Simulation summary

Within optB86b-vdW on r²SCAN geometries, Sb migration by the vacancy mechanism in RuAl [Pm-3m] (starting from Sb on Ru's site and a vacancy of Ru, whose lowest pair has Sb moved to Al's site) (remark: not checked against measurements; an upper bound; activation energies built on it missed their lab check) is found to have a 3D migration barrier of 2.76 eV and a highest transition-state energy among the impurity hops, referenced to the ground-state impurity–vacancy complex of 1.74 eV.
Within RPBE on r²SCAN geometries, Sb migration by the interstitial mechanism in Mo2N [I41/amd] (remark: not checked against measurements; the host's order may not be its lowest; the perfect host can distort, which makes this less sure) is found to have a 3D migration barrier of 1.57 eV and a highest saddle-point energy along the Sb diffusion path relative to bulk Sb of 8.43 eV.
an adatom of silicon on the Si-terminated (112) facet of the C11b phase of WSi2 (lowest-energy surface reconstruction found within the (1×1) cell) was studied in RPBE (remark: the same calculation in r2SCAN missed its lab check on pure metals' adatoms; this form of the face wouldn't be stable in equilibrium), where its barrier height for migration along the [11-1] direction equals 0.76 eV and its migration energy perpendicular to [11-1] equals 0.50 eV.
diffusion of the interstitial O along the Σ5 (310)[001] symmetric tilt grain boundary in fluorite CoSi2 was studied in DFT-PBEsol (remark: not checked against measurements), where its migration activation energy Ea,m parallel to [001] equals 1.58 eV, its migration activation energy Ea,m parallel to [1-30] equals 1.36 eV, its lowest-direction migration energy relative to bulk equals 0.47 eV and its migration barrier in the easiest direction minus the bulk's, plus the segregation energy equals -1.07 eV.
Within DFT-PBEsol, diffusion of interstitial helium in cubic scandium sesquioxide (path: the lowest for long-range travel, charge 0) (remark: not checked against measurements) is found to have a diffusion barrier of 1.05 eV, a migration volume ΔVm = ∂Em/∂P of 2.2 Å^3, a lowest slope of migration energy vs. tensile biaxial strain in the (001) plane among hop orientations of -45 meV/%, a maximum ∂Em/∂ε_biax over orientations, (001) plane, tensile strain positive of 5 meV/%, a smallest signed change in migration barrier per unit tensile strain over all orientations, uniaxial stress along [110] of -42 meV/% and a highest change in migration barrier per unit tensile strain over all orientations, uniaxial stress along [110] of 11 meV/%.
W migration by the vacancy mechanism in TiSi [Pnma] (on Ti's site, paired with a vacancy of Ti, axes b < c < a) was studied in DFT-r2SCAN (remark: not checked against measurements; activation energies built on it missed their lab check), where its energy barrier for migration parallel to [010] equals 4.11 eV, its upper limit on the migration energy for diffusion in all three dimensions equals 4.32 eV and its highest transition-state energy among the impurity hops, referenced to the ground-state impurity–vacancy complex equals 4.11 eV.
Vacancy-assisted scandium migration in AlTi2C [No. 194] (occupying the Al lattice site, associated with a missing Al atom) was studied in optB86b-vdW on r²SCAN geometries (remark: not checked against measurements; a structure wasn't relaxed in its final electronic state; activation energies built on it missed their lab check), where its migration energy in the (001) plane equals 0.96 eV and its highest transition-state energy among the impurity hops, referenced to the ground-state impurity–vacancy complex equals 0.68 eV.
Vacancy-assisted beryllium migration in Ti5Si3 (pentatitanium trisilicide) [No. 193] (occupying the Ti lattice site, associated with a missing Ti atom) was studied in RPBE on r²SCAN geometries (remark: not checked against measurements; an upper bound; activation energies built on it missed their lab check), where its energy barrier for migration parallel to [001] equals 2.34 eV, its upper limit on the migration energy for diffusion in all three dimensions equals 2.61 eV and its highest transition-state energy among the impurity hops, referenced to the ground-state impurity–vacancy complex equals 1.09 eV.
Vacancy-assisted iron migration in TiRu [No. 221] (occupying the Ru lattice site, associated with a missing Ru atom) was studied in PBEsol on r²SCAN geometries (remark: not checked against measurements; an upper bound; activation energies built on it missed their lab check), where its 3D migration barrier equals 4.21 eV and its highest transition-state energy among the impurity hops, referenced to the ground-state impurity–vacancy complex equals 3.58 eV.
Sb migration by the interstitial mechanism in NbN [P-6m2] was studied in optB86b-vdW on r²SCAN geometries (remark: not checked against measurements; a lower path may be missing), where its migration energy in the (001) plane equals 3.81 eV, its upper limit on the migration energy for diffusion in all three dimensions equals 4.07 eV, its highest saddle-point energy along the Sb diffusion path relative to bulk Sb equals 17.03 eV and its Em for the direct interstitial mechanism, solute never residing on a host site equals 2.30 eV.
Vacancy-assisted lanthanum migration in TaSi2 (tantalum disilicide) [No. 180] (occupying the Si lattice site, associated with a missing Si atom) was studied in optB86b-vdW on r²SCAN geometries (remark: not checked against measurements; activation energies built on it missed their lab check), where its energy barrier for migration parallel to [001] equals 2.86 eV, its upper limit on the migration energy for diffusion in all three dimensions equals 3.30 eV and its highest transition-state energy among the impurity hops, referenced to the ground-state impurity–vacancy complex equals 2.82 eV.
diffusion of the pair of substitutional Ti and a vacancy on Al sites along the Σ11 (113)[1-10] symmetric tilt grain boundary in L12 Al3Sc was studied in DFT-r2SCAN (remark: not checked against measurements; not relaxed in its magnetic state; a lower path may exist), where its migration activation energy Ea,m parallel to [1-10] equals 0.98 eV, its migration activation energy Ea,m parallel to [33-2] equals 1.48 eV, its lowest-direction migration energy relative to bulk equals -0.18 eV and its migration barrier in the easiest direction minus the bulk's, plus the segregation energy equals -0.40 eV.
Vacancy-assisted osmium migration in ZrB2 (zirconium boride) [No. 191] (occupying the Zr lattice site, associated with a missing Zr atom) was studied in optB86b-vdW on r²SCAN geometries (remark: not checked against measurements; activation energies built on it missed their lab check), where its migration energy in the (001) plane equals 5.24 eV, its upper limit on the migration energy for diffusion in all three dimensions equals 7.74 eV and its highest transition-state energy among the impurity hops, referenced to the ground-state impurity–vacancy complex equals 4.55 eV.
Within RPBE, vacancy-assisted diffusion of substitutional nickel on zirconium sites in rock-salt zirconium(III) nitride (path: the lowest for long-range travel) (remark: not checked against measurements) is found to have a diffusion barrier of 2.44 eV.
Within RPBE on r²SCAN geometries, vacancy-assisted copper migration in AlIr [No. 221] (occupying the Ir lattice site, associated with a missing Ir atom) (remark: not checked against measurements; an upper bound; activation energies built on it missed their lab check) is found to have a 3D migration barrier of 4.12 eV and a highest transition-state energy among the impurity hops, referenced to the ground-state impurity–vacancy complex of 1.60 eV.
Within PBEsol on r²SCAN geometries, diffusion of interstitial gold in Ti2CN [No. 141] (ordered alloy) (remark: not checked against measurements) is found to have an energy barrier for migration parallel to [100] of 2.41 eV, a 3D migration barrier of 2.50 eV, a highest saddle-point energy along the Au diffusion path relative to bulk Au of 12.65 eV, a relative energy of the true interstitial configuration, referenced to the most stable configuration with the atom on a host site of 1.89 eV and an Em for the direct interstitial mechanism, solute never residing on a host site of 0.61 eV.
Vacancy-assisted potassium migration in AlOs [No. 221] (occupying the Os lattice site, associated with a missing Os atom) was studied in RPBE on r²SCAN geometries (remark: not checked against measurements; an upper bound; activation energies built on it missed their lab check), where its 3D migration barrier equals 3.00 eV and its highest transition-state energy among the impurity hops, referenced to the ground-state impurity–vacancy complex equals 0.29 eV.
Ag migration by the interstitial mechanism in Mo3Si [Pm-3n] was studied in DFT-r2SCAN (remark: not checked against measurements), where its 3D migration barrier equals 1.13 eV, its highest saddle-point energy along the Ag diffusion path relative to bulk Ag equals 9.38 eV, its relative energy of the true interstitial configuration, referenced to the most stable configuration with the atom on a host site equals 0.01 eV and its Em for the direct interstitial mechanism, solute never residing on a host site equals 1.25 eV.
Within RPBE on r²SCAN geometries, diffusion of interstitial niobium in RhSi (rhodium monosilicide) [No. 62] (short axis b, intermediate axis a, long axis c) (remark: not checked against measurements) is found to have an energy barrier for migration parallel to [010] of 1.15 eV, a 3D migration barrier of 1.56 eV, a highest saddle-point energy along the Nb diffusion path relative to bulk Nb of 4.59 eV, a relative energy of the true interstitial configuration, referenced to the most stable configuration with the atom on a host site of 0.62 eV and an Em for the direct interstitial mechanism, solute never residing on a host site of 0.53 eV.
Within DFT-r2SCAN, diffusion of the interstitial B along the coincidence interface of C54 TiSi2(001) with Si-terminated 3C-SiC(111) (matched at 3:7 surface cells, rotated by 10.7°, SiC strained by 1.6% and 1%, with a the shortest axis and c the longest) (remark: this method missed its lab check; an idealized interface) is found to have a migration activation energy Ea,m parallel to [110] of 1.78 eV, an activation energy for in-plane migration normal to [110] of 1.78 eV, a lowest-direction migration energy relative to bulk of 0.07 eV and a migration barrier in the easiest direction minus the bulk's, plus the segregation energy of -0.35 eV.
S migration by the vacancy mechanism in theta-TaN [P-6m2] (path: the lowest for long-range travel within one plane, on N's site, paired with a vacancy of N) was studied in RPBE (remark: not checked against measurements), where its diffusion barrier equals 4.40 eV.
Within PBEsol on r²SCAN geometries, vacancy-assisted lithium migration in Ta2C (ditantalum carbide) [No. 164] (occupying the Ta lattice site, associated with a missing Ta atom) (remark: not checked against measurements; activation energies built on it missed their lab check) is found to have a migration energy in the (001) plane of 3.65 eV, an upper limit on the migration energy for diffusion in all three dimensions of 6.00 eV and a highest transition-state energy among the impurity hops, referenced to the ground-state impurity–vacancy complex of 2.37 eV.
Within RPBE on r²SCAN geometries, Be migration by the interstitial mechanism in VN [P-6m2] (remark: not checked against measurements) is found to have a 3D migration barrier of 4.74 eV and a highest saddle-point energy along the Be diffusion path relative to bulk Be of 6.66 eV.
Within DFT-r2SCAN, diffusion of interstitial beryllium in B1 magnesium monoxide (path: the lowest for long-range travel, charge +2) (remark: not checked against measurements) is found to have a diffusion barrier of 2.28 eV, a migration volume ΔVm = ∂Em/∂P of 4.8 Å^3, a lowest slope of migration energy vs. tensile biaxial strain in the (001) plane among hop orientations of -255 meV/%, a maximum ∂Em/∂ε_biax over orientations, (001) plane, tensile strain positive of 23 meV/%, a smallest signed change in migration barrier per unit tensile strain over all orientations, uniaxial stress along [110] of -195 meV/% and a highest change in migration barrier per unit tensile strain over all orientations, uniaxial stress along [110] of 11 meV/%.